Simulation summary

[DFT-PBEsol] orthorhombic Sc2InAlN4 (Pmmm, no. 47), at 5 gigapascals: hole mass (harmonic mean over directions) = 0.406 m_e
[PBEsol+D3(BJ)] SnSiO4 (C2), at 3 GPa (remark: doubtful): hole mass (harmonic mean over directions) = 5.876 m_e